Simulation summary

We ran r2SCAN+rVV10 on RbVBr6 in C2/m (remark: doubtful: it includes the strain energy of another functional's geometry) and found that its E_f is -1.26 eV atom⁻¹.

We ran MACE-MPA-0 (machine-learned potential) on titanium gallium oxide (Ti2GaO) in R3m, No. 160 and found that its E_f is -1.53 eV atom⁻¹.

When wurtzite boron phosphide (under biaxial strain of +2.25% in the (11-20) plane, other dimensions fixed) is calculated with WC, the lowest q = 0 optical phonon frequency ν_opt (minus sign if imaginary) is 210.0 cm^-1.

When cesium nickel fluoride (Cs2NiF5) in P4/mmm, No. 123 (-3.6% [001] uniaxial strain, lateral dimensions fixed) is calculated with PBEsol, the net spin moment is 0.00 μ_B/atom.

When the Ti-Pt compound Ti3Pt4 in I4/mmm, No. 139 is calculated with PBEsol, the lowest q = 0 optical phonon frequency ν_opt (minus sign if imaginary) is 64.92 cm^-1.

When SiGe in P-3m1, No. 164 is calculated with HLE17, the calculated minimum direct band gap is 0.461 eV.

When TiSiC2 in P-4m2, No. 115 is calculated with PBEsol+DMFT, the calculated band gap E_g is 0.55 eV.

When the Zr-Au-Ag compound Zr2AuAg in Cmmm, No. 65 is calculated with PET-OMat-S (machine-learned potential), the G_H is 25.04 GPa, the E_VRH is 69.36 GPa, the Poisson's ratio ν_H in the Hill approximation is 0.385, the aggregate compressional wave velocity V_P is 3.609 km s⁻¹, the S-wave velocity of the polycrystalline material is 1.562 km s⁻¹ and the Debye temperature Θ_D from the average sound velocity is 194.5 K.

We ran GAM on manganese rhenium gallium silicide (MnRe3Ga4Si4) in I4mm, No. 107 (uniaxial strain ε = +3% along [110]) and found that its volume per atom is 13.1 A^3/atom.

When lanthanum bismuth oxide (La2BiO2) in I4/mmm, No. 139 (+1.12% [001]/[100] shear strain) is calculated with HSE06 (remark: without LO-TO splitting), the top zone-centre optical mode is 440 cm^-1.

We ran HSE06 on scandium yttrium aluminum nitride (ScY2AlN4) in I-4, No. 82 and found that its calculated band gap E_g is 3.32 eV.

We ran PET-OMAD-S (machine-learned potential) on the Zr-Ag-Al compound Zr2AgAl in P4/mmm, No. 123 (uniaxial strain ε = +0.5% along [110]) and found that its volume per atom is 18.9 A^3/atom.